Simulation summary

Q: What does GGA-PBEsol give for the step running along the [001] direction on the (110) facet of cubic Cu [Fm3̄m] (mean for Cu atoms coordinated by 11 atoms within 3.03 Å, non-reconstructed (320) vicinal with single-height steps separating terraces of width 6.3 Å)?
A: The outward displacement from the bulk position normal to the vicinal surface is 0.04 Å, the average change from bulk in the lengths of bonds to neighboring atoms is -0.3 % and the centre of the occupied d band (εd − EF) is -2.83 eV.

Task: estimate the GGA-PBEsol result for the step along [011] on the Al-terminated (100) surface of cubic AlRu [Pm3̄m] (unreconstructed, one layer high, from the vicinal (5 -1 1) surface with terraces 10.5 Å wide, third lowest-energy edge termination in PBEsol at midway chemical potentials, whose least coordinated atom is Al with 7 neighbours, with 1 fewer Al atom per period than the crystal and its terraces would have, for the Ru atom with 8 neighbours within 3.09 Å).
Answer: outward displacement from the bulk position normal to the vicinal surface -0.11 Å, average change from bulk in the lengths of bonds to neighboring atoms -2.5 % and centre of the occupied d band (εd − EF) -1.71 eV

Q: What does GGA-PBEsol give for a kink site on a step edge running along [11̄1] on the (110) face of cubic Mo [Im3̄m] (Mo atom with coordination number 7 (cutoff 3.25 Å) on the unreconstructed (17 14 5̄) vicinal surface, kink spacing 11.7 Å, terrace width 9.1 Å)?
A: The outward displacement from the bulk position normal to the vicinal surface is -0.24 Å, the average change from bulk in the lengths of bonds to neighboring atoms is -4.3 % and the centre of the occupied d band (εd − EF) is -2.10 eV.

Q: What does GGA-PBEsol give for the step along [1-11] on the (110) surface of NiAl [Pm-3m] (unreconstructed, one layer high, from the vicinal (4 3 -1) surface with terraces 8.2 Å wide, mean over the Ni atoms with 10 neighbours within 2.98 Å)?
A: The outward displacement from the bulk position normal to the vicinal surface is -0.12 Å, the average change from bulk in the lengths of bonds to neighboring atoms is -2.0 % and the centre of the occupied d band (εd − EF) is -1.99 eV.

Q: What does GGA-PBEsol give for the step running along the [001] direction on the (110) facet of MoSi₂ (C11b structure, unreconstructed, one layer high, from the vicinal (530) surface with terraces 9.0 Å wide, for the Mo atom with 6 neighbours within 3.13 Å)?
A: The outward displacement from the bulk position normal to the vicinal surface is -0.14 Å, the average change from bulk in the lengths of bonds to neighboring atoms is -3.4 % and the centre of the occupied d band (εd − EF) is -2.16 eV.